| formula | symmetry | method | result |
|---|---|---|---|
| Hf₂NiGeSi | #12 | DFT-r2SCAN | interband ε2 (0.5 eV) 53; interband ε2 (0.75 eV) 30; interband ε2 (1 eV) 27; interband ε2 (1.25 eV) 21; interband ε2 (1.5 eV) 21; interband ε2 (2 eV) 22 |
| SrLaMnTiO₆ | #13 | r2SCAN+U | electrons per atom (filled shells, La 5d) 1.1; band centre from the Fermi level (filled shells, La 5d) -4.60 eV; electrons per atom (filled shells, La 4f) 0.2; band centre from the Fermi level (filled shells, La 4f) -3.66 eV; electrons per atom (filled shells, Mn 3d) 4.9; band centre from the Fermi level (filled shells, Mn 3d) -4.44 eV |
| C₁₂H₁₃IN₂O₄ | #4 | r2SCAN+rVV10 | field gradient Vzz (I) 105 ×10²¹ V/m²; field gradient's asymmetry (I) 0.03; quadrupole coupling size (I) 1743 MHz; highest NQR line (I) 523 MHz |
| Y3Mg3Ir2Cu | P-62m | DFT-r2SCAN | electrons per atom (filled shells, Y 4d) 2.2; band centre from the Fermi level (filled shells, Y 4d) -2.39 eV; electrons per atom (filled shells, Ir 5d) 8.4; band centre from the Fermi level (filled shells, Ir 5d) -2.45 eV; electrons per atom (filled shells, Cu 3d) 9.8; band centre from the Fermi level (filled shells, Cu 3d) -3.33 eV |
| Bi₂SbTe₃ | #164 | r2SCAN+rVV10 | permittivity at 633 nm (ε1) 1.7; permittivity at 633 nm (ε2) 58 |
| Pa2AmO6 | P-3m1 | DFT-r2SCAN | calculated band gap with spin-orbit coupling 0.00 eV |
| KNa₂YBr₆ | #146 | r2SCAN+rVV10 | hole mass (in the ab plane) 18 m_e; hole mass (along c) 13 m_e |
| Ti₂NbAl₅ | #139 | DFT-r2SCAN | colour CIELAB (L*) 78; colour CIELAB (a*) 2; colour CIELAB (b*) 3; colour CIELAB (C*) 4 |
| BaMg10Al2 | Fmmm | DFT-r2SCAN | mean Bader basin volume (Ba) 30.1 Å³; mean Bader basin volume (Mg) 15.6 Å³; mean Bader basin volume (Al) 44.9 Å³ |
| YRh₈P₂ | #12 | DFT-r2SCAN | electrons per atom (filled shells, Y 4d) 2.0; band centre from the Fermi level (filled shells, Y 4d) -2.78 eV; electrons per atom (filled shells, Rh 4d) 8.2; band centre from the Fermi level (filled shells, Rh 4d) -2.74 eV; electrons per atom (filled shells, P 3p) 3.3; band centre from the Fermi level (filled shells, P 3p) -5.52 eV |
| UI2Cl | Cmcm | r2SCAN+rVV10 | sizes of spin moments (with spin-orbit coupling, U) 2.56 μB; net spin moment (with spin-orbit coupling) 2.90 μB per formula unit |
| Dy₂NiAs₂ | #194 | DFT-r2SCAN | interband ε2 (0.5 eV) 1.8; interband ε2 (0.75 eV) 8.1; interband ε2 (1 eV) 15; interband ε2 (1.25 eV) 26; interband ε2 (1.5 eV) 16; interband ε2 (2 eV) 9.8 |
| C₂₈H₂₆CuN₄O₁₀ | #2 | r2SCAN+rVV10 | magnetisation 0.017 T |
| AuCr₄S₈ | #216 | DFT-r2SCAN | site moments (Au) -0.19 μB; site moments (Cr) 2.57 μB |
| Ca2Au4ZnGe3 | P-4m2 | DFT-r2SCAN | electrons per atom (filled shells, Au 5d) 9.6; band centre from the Fermi level (filled shells, Au 5d) -5.23 eV; electrons per atom (filled shells, Zn 3d) 10; band centre from the Fermi level (filled shells, Zn 3d) -7.65 eV; electrons per atom (filled shells, Ge 4s) 1.7; band centre from the Fermi level (filled shells, Ge 4s) -8.81 eV |
| LiCaP | Pnma | DFT-r2SCAN | bulk over shear modulus 1.26; longitudinal sound speed 6.78 km/s; transverse sound speed 4.21 km/s; mean sound speed 4.64 km/s; Debye temperature 517 K; minimum lattice thermal conductivity 1.2 W/(m K) |